With r2SCAN+rVV10, we obtain for a single Pt adatom on one layer of pseudomorphic Pt on Ru(0001) (remark: the added element's arrangement is assumed) a shortest interatomic distance to Pt at the top of the lowest hopping barrier of 2.52 Å, a Δz from the clean surface's topmost atom, at the saddle point of the hop with the lowest activation energy of 2.03 Å, a Bader charge in the transition state (TS) of the easiest hop of -0.08 e and an unsigned Hirshfeld spin moment of the adatom in the transition state for the easiest hop of 0.00 μB. With r2SCAN+rVV10, we obtain for a free-standing (210) film of 7 cation layers cut from antipolar orthorhombic (Pbca) HfO2 (indexed on a 10.0 × 5.2 × 5.0 Å cell, bare) (remark: not checked against measurements) an average cation Bader charge in cation layer 1 (counted from the surface with the higher vacuum level) of 2.58 e, an average cation Bader charge in cation layer 2 (counted from the surface with the higher vacuum level) of 2.65 e, an average cation Bader charge in cation layer 3 (counted from the surface with the higher vacuum level) of 2.66 e, an average cation Bader charge in cation layer 4 (counted from the surface with the higher vacuum level) of 2.66 e, an average cation Bader charge in cation layer 5 (counted from the surface with the higher vacuum level) of 2.66 e and an average cation Bader charge in cation layer 6 (counted from the surface with the higher vacuum level) of 2.65 e. With r2SCAN+rVV10, we obtain for the band of the Hf-Cl stretch of Cl bonded to Hf (the lower in wavenumber of 2 such; one mode per cell) at the reacting site after the step O-HfCl3* + N2H4 → O-HfCl2(NHNH2)* + HCl (earlier: HfCl4 binds at O-H and loses Cl as HCl) on alpha-cristobalite SiO2 (101) surface carrying 4.9 × 10¹⁴ single silanols/cm² (in-plane cell area of 1.6 nm²) (remark: the product may have lower forms) a bond length averaged over the stretching bonds of 2.415 Å and a Cartesian force constant of the bonded pair projected onto the bond axis of 9.5 eV/Å². Calculations on an In atom (bonded to 5 O at 2.05 to 2.35 Å) in amorphous InGaZnO4 generated with a cooling rate of 3 K/ps (pristine, quenched model 5) with HSE06 on r2SCAN geometries (remark: such values missed their lab check, which had only other elements; a learned potential made the glass) yield a ¹¹⁵In NMR quadrupolar coupling parameter C_Q of -315 MHz. With B2GP-PLYP-D3(BJ)//ωB97X-D3(BJ), we obtain for the gas-phase dissociative ionization e⁻ + SnH2Ph → SnH2 + Ph⁺ + 2 e⁻ (remark: not checked against measurements) a thermochemical threshold at 0 K of 10.39 eV. Calculations on antipolar orthorhombic (Pbca) Hf0.5Zr0.5O2 with Gd on 6.25% of the cation sites and compensating vacancies on 1.56% of the O sites (clamped to the polar phase's (001) plane at 0% biaxial strain, in its own lowest orientation, one quasi-random Hf15Zr15Gd2O63 cell) with HSE06 on r2SCAN+rVV10 geometries (remark: not checked against measurements) yield a relative energy with respect to the ferroelectric Pca2_1 film of -5.2 meV per formula unit. With HSE06 on r2SCAN geometries, we obtain for a metal with a share of the trapped electrons at interstitial H (charge -1; with two electrons trapped on metals) in a-InZnO (In:Zn = 5:1) (remark: such values missed their lab check, which had only other elements; a learned potential made the glass; most sites may ionize in a larger cell; most sites include a lasting rearrangement of the glass; most sites are probably less stable than at charge +1) a mean abs(C_Q) of ¹¹⁵In bonded to 5 O (6 sites) of 249 MHz. With HSE06 on r2SCAN geometries, we obtain for a Zn atom (neighbours O at 1.87, 2.00, 2.12, 2.18 and 2.33 Å; nearest metal Zn at 2.88 Å; 2.84 Å from the defect) at interstitial H (charge 0; as H on metal; nearest metals Zn at 1.7 Å, Zn at 1.7 Å, Ga at 2.8 Å, Zn at 2.8 Å and Zn at 3.1 Å) in amorphous mixed oxide of indium, gallium and zinc in the atomic proportions 1:3:6 (remark: a learned potential made the glass; the structure isn't a minimum in HSE06; the isotropic part lacks core polarization; this form is never the stable one in HSE06) an isotropic ⁶⁷Zn hyperfine coupling constant of -4.8 MHz, a zinc-67 principal hyperfine parameter A of smallest magnitude of -4.7 MHz, a principal ⁶⁷Zn hyperfine coupling constant of intermediate magnitude of -4.8 MHz and a principal ⁶⁷Zn HFCC (largest in magnitude) of -5.1 MHz. Calculations on an O atom (in MoO2; bonded to Mo) of the adsorbed product of the step MoO2Cl* → MoO2* + Cl* (earlier: MoO2Cl2 dissociates at its bond to Cl) on pristine iridium (111) substrate (adsorbate coverage of 0.98 per nm²) with RPBE ΔSCF on r2SCAN+rVV10 geometries (remark: not checked against measurements; the product may have lower forms) yield an O 1s binding energy shift relative to O bonded to Mo in gas-phase MoO2Cl2 (work function of the adsorbate-free surface added) of -3.79 eV. With ωB97M-V//ωB97X-D3(BJ), we obtain for gaseous Ta(vinyl)Cl3 (name: trichloro(vinyl)tantalum) (remark: not checked against measurements) an adiabatic ionization potential of 6.88 eV. With RPBE + defect scattering theory, we obtain for interstitial F in IrAl (Pm-3m) (remark: not checked against measurements; may not be converged with the cell's size; spin-orbit coupling would change it) a residual resistivity increase per at.% of defects, dilute limit of 12.9 μΩ cm per at.%. With transition-state theory on r2SCAN+rVV10, we obtain for MoCl5 adsorbed on a full inhibitor layer of butanoic acid (bound by nPrCOOH + NH2* → C4H7O2* + NH3; 4.3 per nm²) on amorphous Si3N4 with 4.3 NH2 and 4.3 NH per nm² (1.16 nm² cell) (remark: not checked against measurements; its electronic state is in doubt; one patch of a glass that a learned potential made; the slab has a lower form; with estimated vibrations) an Arrhenius activation energy of molecular desorption at 400 °C of 0.52 eV, a lg(A/s⁻¹) for desorption of the undissociated molecule, T = 400 °C of 16.5, a base-10 logarithm of the rate constant for desorption of the intact molecule in s⁻¹ at 250 °C of 11.5 and a base-10 logarithm of the rate constant for desorption of the intact molecule in s⁻¹ at 400 °C of 12.7.